Simulation summary

| Crystal | Space group | System | Theory | Remark | Density of states within about 0.2 eV of the Fermi level [states/eV per atom] |
|---|---|---|---|---|---|
| hexagonal MoPI | P6₃mc | ultrathin sheet, 1 monolayer | DFT-r2SCAN | doubtful | 0.528 |
| rhombohedral TiTaCN | R3m | (112̄0) slab, 9.2 Å thick layer | DFT-PBE | - | 0.340 |
| hexagonal Sc₂Al | P6₃/mmc | (112̄0) slab, 4.9 Å thick layer | LDA (VWN) | - | 1.928 |
| tetragonal ScZr₂C₃ | I4/mmm | (001) slab, 6.9 Å thick layer | rev-vdW-DF2 | - | 0.470 |